- Mg-Pt-Pd-Al compound MgPtPdAl (space group F-43m, #216), (110) face, t$_{film}$ = 13.1 Å: HISS (remark: doubtful: it includes the strain energy of another functional's geometry) γ$_{surf}$ 1.24 J/m²
- Sn2GeSi11 (space group P1), Ga substituting for Sn (next to 2 Si and 2 Sn), 1 in 4: r2SCAN (remark: doubtful) energy of substitution -0.75 eV